Compound  Space group  Case  Functional  Remark  Result
nitrogen-on-oxygen substitutional defect in InGaZnO4 (amorphous, low density, 5.53 g/cm³)  -  O site with d(O–Ga) = 1.86 Å, d(O–Zn) = 1.94 Å and d(O–In) = 2.32, 2.40 Å in the defect-free cell, εF at CBM, μ = ½E(N2) and ½E(O2)  HISS  a learned potential made the glass; not checked against measurements, and a related check on crystals missed; a single hole may be bound too weakly; one site in one model  E_f (q = 0) 5.05 eV
polar orthorhombic (Pca21) HfO2 with Si on 6.25% of the cation sites  -  (111) film at -1% biaxial strain, one quasi-random Hf30Si2O64 cell, single domain, axis 1 the long one and 3 along the polarization as counted from fluorite  DFT (LDA)  not checked against measurements  elastic modulus C11 376 GPa; elastic modulus C22 413 GPa; elastic modulus C33 411 GPa; elastic modulus C23 156 GPa; elastic modulus C13 135 GPa; elastic modulus C12 162 GPa
cubic intermetallic YMgCu4  F-43m  monocrystalline with (111) top facet, current flow along [10-1], zero surface specularity  r²SCAN + a Boltzmann size-effect model  not checked against measurements; its bulk resistivity comes from a calculation that missed its lab check  resistivity of a 5 nm wide square wire at 295 K 38.1 μΩ cm; resistivity of a 10 nm wide square wire at 295 K 25.6 μΩ cm; resistivity of a 20 nm wide square wire at 295 K 19.3 μΩ cm
thermal ALD of NiAl on Al/Ni-terminated NiAl(110) from Ni(CH2CHCH2)Cp, then AlCl3, then H2  -  doses: 10 Pa for 2 s then 100 Pa for 10 s then 100 Pa for 10 s, with 5 s purges  a mean-field microkinetic model on r²SCAN+rVV10//rev-vdW-DF2 (worse than guessing on published processes)  this model missed its lab check; the model has no sink for the precursor's carbon, so any that stays limits growth; self-limited growth, off the film's composition, with solid C favoured; not yet steady  net Al GPC at 200 °C 0.015 atoms/nm²; net Ni GPC at 200 °C 0.44 atoms/nm²